(11-20) Ba<sub>2</sub>AgCu surface in R3m, 4.6 Å film; HSE06 (remark: doubtful: it includes the strain energy of another functional's geometry); surface energy per unit area 0.46 J m-2
(110) Hf<sub>5</sub>Mn<sub>4</sub>Ru surface in P4/mmm, 8.9 Å film; HSE06 (remark: doubtful: it includes the strain energy of another functional's geometry); surface energy per unit area 1.70 J m-2
(110) ordered AlP<sub>0.5</sub>Sb<sub>0.5</sub> surface in Pmc2<sub>1</sub>, 10.6 Å film; HSE06; surface energy per unit area 0.61 J m-2
(001) Ti<sub>5</sub>Ru<sub>6</sub>As surface in Immm, 6.4 Å film; HSE06 (remark: doubtful: it includes the strain energy of another functional's geometry); surface energy per unit area 3.08 J m-2
(010) ordered In<sub>0.5</sub>Ga<sub>0.5</sub>P surface in Cm, 4.0 Å film; PBEsol; surface energy per unit area 0.61 J m-2
Zr3Co2PdAl3 in P-62m, (10-10) surface, 18.0 Å film; r2SCAN+rVV10; surface energy per unit area 2.52 J m-2
(100) CoVO<sub>4</sub> surface in C2/m, 5.5 Å film; r2SCAN+rVV10; surface energy per unit area 0.91 J m-2
(100) MoPd<sub>3</sub> surface in I4/mmm, 5.7 Å film; vdW-DF3-opt2; surface energy per unit area 2.47 J m-2
(100) V<sub>2</sub>PtNi<sub>8</sub> surface in C2/m, 12.4 Å film; vdW-DF3-opt2 (remark: doubtful: it includes the strain energy of another functional's geometry); surface energy per unit area 3.11 J m-2
(100) KHBr<sub>2</sub> surface in I4/mcm, 3.6 Å film; HISS+SOC (remark: doubtful: it includes the strain energy of another functional's geometry); surface energy per unit area 0.12 J m-2
(100) YbMn<sub>2</sub>Ge<sub>2</sub> surface in I4/mmm, 7.8 Å film; HSE06 (remark: doubtful: it includes the strain energy of another functional's geometry); surface energy per unit area 1.27 J m-2
(100) Sc<sub>5</sub>Al<sub>3</sub> surface in I4/mmm, 4.3 Å film; HSE06 (remark: doubtful: it includes the strain energy of another functional's geometry); surface energy per unit area 1.18 J m-2